First-principles data

Formula & Case & Method & Intrinsic atomic orbital (IAO) charge of the Pb atom [e] & IAO atomic charge averaged over the Cl ligands [e] & IAO charge on the hydroxide ligand [e] & IAO partial charge of the most positively charged hydrogen atom [e] \\
\hline
[PbCl$_{2}$(OH)]⁻ dissolved in water & trigonal-pyramidal coordination, total spin 0 & ωB97M-V/SMD//B3LYP-D4 with no outer waters & 1.03 & -0.68 & -0.68 & 0.362 \\